Within DFT (r2SCAN), SnTi4O10 [P-1, no. 2] is found to have a depth of the self-trapped hole's level of 1.13 eV and a hole self-trapping energy of 0.17 eV. Pd3Sb2P [Cmc2_1, no. 36] was studied in DFT (r2SCAN), where its volume equals 18.7 Å³ per atom. Au2Pd3 [P2_1/m, no. 11] was studied in DFT (r2SCAN), where its calculated band gap equals 0.00 eV. Within DFT (r2SCAN), the neutral selenium vacancy (V_{Se}) in TlRbSe3 [Cmc2_1, no. 36] (in the selenium-rich limit) is found to have a formation energy of 0.60 eV. Pd5Sc2Ge3 [Cmc2_1, no. 36] was studied in DFT (r2SCAN), where its net magnetic moment equals 0.00 μB per atom. VIn16Sc15S48 [P1, no. 1] was studied in HSE06+D3 (remark: the magnetic order is undecided), where its largest atomic moment equals 1.75 μB and its magnetisation equals 0.01 T. Zr2B [R-3m, no. 166] was studied in r2SCAN+rVV10, where its density equals 6.33 g/cm³, its energy above competing phases equals 35 meV/atom, its cohesive energy equals 6.60 eV/atom and its states at Fermi level equals 0.52 per eV per atom. NaGeSiN3 [Cm, no. 8] was studied in HSE06+D3, where its net magnetic moment equals 0.00 μB per atom. BaSrGdBiO6 [P21] was studied in r2SCAN+rVV10, where its volume equals 15.5 Å³ per atom. Within r2SCAN+U, CrAlPt2O8 [Immm, no. 71] (remark: the magnetic order is undecided) is found to have a net magnetic moment of 0.10 μB per atom. Within DFT (r2SCAN), FeCo2Al2 [I4/mmm] is found to have a bulk modulus of 164 GPa. K3SbS4 [I-43m] (no spin) was studied in HSEsol, where its formation energy equals -0.98 eV per atom.